Calculated properties

compound, functional, Hirshfeld charge of the reaction-site Si atom in the product [e]
formation of Si2Cl6 from SiCl4 and SiCl2 via gas-phase insertion, ωB97X-D3(BJ), 0.24